{"formula": "BaYGaTaN3", "sg": "P21/m", "xc": "PBEsol", "magnetic moment [Bohr magnetons per atom]": 0.00}
{"formula": "tetragonal La2Sb", "sg": "No. 139", "case": "(105) surface plane", "xc": "r2SCAN+rVV10", "surface energy σ [J m-2]": 1.00}